Task: estimate the r2SCAN result for the La-Pd-Sn compound La2Pd2Sn in Immm.
Answer: absorption of a small sphere in water (400 to 700 nm) 17 μm²/μm³ and absorption of a small sphere in water (700 to 1350 nm) 5.0 μm²/μm³

Task: estimate the r2SCAN result for the Mg-In-Ga compound MgInGa2 in Cmcm.
Answer: states at the Fermi level 0.36 per eV per atom

Task: estimate the r2SCAN result for the Y-Pt compound YPt7 in Fm-3m.
Answer: electrons per atom (filled shells, Y 4d) 2.2, band centre from the Fermi level (filled shells, Y 4d) -4.09 eV, electrons per atom (filled shells, Pt 5d) 9.0 and band centre from the Fermi level (filled shells, Pt 5d) -3.24 eV

Q: What does r2SCAN+rVV10 give for Ba2NiAuAs2 in P-6m2?
A: The permittivity at 633 nm (ε1) is 2.8 and the permittivity at 633 nm (ε2) is 8.3.